PBEsol ΔSCF on r2SCAN+rVV10 geometries run on amorphous SiO₂ with 4.1 Si-CH₃ groups/nm², O atom (in C5H8O2; bonded to C, and to Si of the surface) of reacted acetylacetone (enol) (turned into C6H11O2 (with CH3 from the slab, on Si)), coverage 0.69 per nm² (remark: its lab check passed, but had no case like this; one small patch, and a learned potential made the glass; other products may be lower) finished: core-level O 1s binding energy (from the vacuum level of the adsorbate-free surface, calibrated to one measured line) = 537.62 eV, core-level O 1s binding-energy shift (relative to the substrate's own line) = 0.32 eV
HSE06 on r2SCAN geometries run on non-crystalline InGaZnO₄, Zn atom (bonded to 5 O; 3.70 Å from the defect) at interstitial H (charge +1; as a hydroxyl; nearest metals Zn at 2.2 Å, In at 2.5 Å, In at 2.6 Å, Ga at 2.6 Å and In at 2.7 Å) (remark: such values missed their lab check; a learned potential made the glass) finished: quadrupole coupling C_Q of ⁶⁷Zn = -15.9 MHz